Computed values

[r²SCAN + Boltzmann transport] face-centered cubic Rh(100) with a commensurate 1×1 adlayer of atomic oxygen (one atom per cell), smallest surface unit cell (remark: this method missed its lab check; the layer's order was imposed; the layer has no moiré or disorder to scatter from): diffuse scattering fraction 1 - p (0 for specular scattering) = 0.372, dρ/d(1/t) per surface in the thick-film limit = 2.48 μΩ cm nm